Ti₂TaSiC₄ (P3m1), biaxial ε∥ = -3%, (10-10) plane / HISS / density of states within about 0.2 eV of the Fermi energy 0.173 states/eV per atom / strain energy 25.79 meV atom⁻¹ / average in-plane stress (tensile positive) -11.19 GPa
Nb3Co2PdSi3 (P3m1) / DFT (r2SCAN) / density of states within about 0.2 eV of the Fermi energy 0.442 states/eV per atom
Pt₂TeSe (P4/mmm) / hybrid DFT (HSE06) / density of states within about 0.2 eV of the Fermi energy 0.372 states/eV per atom / average Fermi velocity 14.21 10⁵ m/s
GaZnTi (P6₃/mmc) / DFT (LDA) / density of states within about 0.2 eV of the Fermi energy 0.425 states/eV per atom
Ti3Sn (Cmcm), -3% biaxial strain in the (001) plane / vdW-DF-cx / density of states within about 0.2 eV of the Fermi energy 0.939 states/eV per atom / strain energy 25.84 meV atom⁻¹ / average in-plane stress (tensile positive) -8.374 GPa
HfTa5Si4 (P4/m) / DFT (LDA) / density of states within about 0.2 eV of the Fermi energy 0.510 states/eV per atom
CuPt₅ (Cmmm) / DFT-PBEsol / density of states within about 0.2 eV of the Fermi energy 1.030 states/eV per atom
Al₃Pd₂RhY₂La (Amm2), [001] axis strained by +3%, remaining dimensions unchanged / DFT (r2SCAN) / density of states within about 0.2 eV of the Fermi energy 0.683 states/eV per atom
In₃Rh₄Ti (I4/mmm) / LAK / density of states within about 0.2 eV of the Fermi energy 0.414 states/eV per atom
alpha-MoB₂ (P6/mmm), [1-100] axis strained by +1%, remaining dimensions unchanged / HISS / density of states within about 0.2 eV of the Fermi energy 0.394 states/eV per atom / average Fermi velocity 7.950 10⁵ m/s / strain energy 1.833 meV atom⁻¹ / applied uniaxial stress (σ > 0 for tension) 6.719 GPa
Sn₃Mg₄ (Immm), external pressure of 0.5 GPa / r2SCAN+SOC / density of states within about 0.2 eV of the Fermi energy 0.366 states/eV per atom
ZrSnSe₂Te₂ (Cm), biaxial ε∥ = -2.4%, (100) plane / r2SCAN+D3(BJ) / density of states within about 0.2 eV of the Fermi energy 0.235 states/eV per atom / strain energy 11.24 meV atom⁻¹ / average in-plane stress (tensile positive) -2.614 GPa
Rh2RuAl4 (R3m), -1% biaxial strain in the (0001) plane / DFT-PBEsol (remark: doubtful: the average over energy may be far from the value at the Fermi level itself, and can even change the other way) / density of states within about 0.2 eV of the Fermi energy 0.566 states/eV per atom
V7Cu (I4/mmm) / hybrid DFT (HSE06) / density of states within about 0.2 eV of the Fermi energy 0.846 states/eV per atom
AlGaNb₆ (P-6m2) / v2-sregTM / density of states within about 0.2 eV of the Fermi energy 1.339 states/eV per atom
Co₃W (P-6m2) / rVV10 / density of states within about 0.2 eV of the Fermi energy 1.150 states/eV per atom / average Fermi velocity 2.711 10⁵ m/s / DOS spin polarization near EF -31.74 % / highest spin magnetic moment among all atomic sites 1.723 Bohr magnetons / orbital magnetic moment μL of the most magnetic species 0.105 Bohr magnetons